LiNbO3-type MgTiO$_{3}$ (#161) / rigid-ion Morse (force field) / softest optical mode frequency at q = 0 (negative if unstable): 210.5 cm⁻¹
orthorhombic Ag$_{2}$SiTe$_{3}$ (#44) / MACE-MPA-0 (machine-learned potential) / softest optical mode frequency at q = 0 (negative if unstable): 26.86 cm⁻¹
hexagonal YZn$_{2}$Ga$_{6}$ intermetallic (#191) / PET-OMat-S (machine-learned potential) / softest optical mode frequency at q = 0 (negative if unstable): -36.06 cm⁻¹
monoclinic Ta$_{5}$Au$_{7}$ intermetallic (#12) / MACE-MPA-0 (machine-learned potential) / softest optical mode frequency at q = 0 (negative if unstable): 46.27 cm⁻¹
Hg6S5Se (P31m) / Stillinger-Weber (force field) / softest optical mode frequency at q = 0 (negative if unstable): 52.96 cm⁻¹
hexagonal PdCuIn$_{2}$ intermetallic (#187) / PET-OMat-S (machine-learned potential) / softest optical mode frequency at q = 0 (negative if unstable): 78.11 cm⁻¹
Bi$_{2}$O$_{2}$ClBr, two-dimensional (2D) nanosheet / PBEsol / softest optical mode frequency at q = 0 (negative if unstable): 67.74 cm⁻¹
monoclinic tantalum hafnium oxide TaHf$_{5}$O$_{12}$ (#12) / PET-OMat-S (machine-learned potential) / softest optical mode frequency at q = 0 (negative if unstable): 69.26 cm⁻¹
rhombohedral Sr$_{2}$PtCd intermetallic (#160) / PET-MAD-S 1.6 (machine-learned potential) / softest optical mode frequency at q = 0 (negative if unstable): 64.64 cm⁻¹
SnGe5SeTe5 (Pm) / PET-OMat-S (machine-learned potential) / softest optical mode frequency at q = 0 (negative if unstable): 45.92 cm⁻¹
tetragonal CsHBr$_{2}$ (#140) / WC / softest optical mode frequency at q = 0 (negative if unstable): 24.72 cm⁻¹
ScPtAuAl (F-43m) / PBEsol / softest optical mode frequency at q = 0 (negative if unstable): 55.74 cm⁻¹
trigonal In$_{5}$Ga$_{2}$BN$_{8}$ (#156) / MACE-MPA-0 (machine-learned potential) / softest optical mode frequency at q = 0 (negative if unstable): -248.4 cm⁻¹
trigonal Ta$_{2}$TiSi$_{3}$C$_{6}$ (#156) / PET-OMat-S (machine-learned potential) / softest optical mode frequency at q = 0 (negative if unstable): 46.09 cm⁻¹
hexagonal UAu$_{2}$ intermetallic (#191) / r²SCAN (remark: not the ground state; doubtful: it relaxed to a cell whose proportions differ from the given one's by over 8%) / softest optical mode frequency at q = 0 (negative if unstable): 66.65 cm⁻¹
hexagonal zirconium ruthenium silicide Zr$_{2}$RuSi$_{3}$ (#194) / HSE06 / softest optical mode frequency at q = 0 (negative if unstable): 128.1 cm⁻¹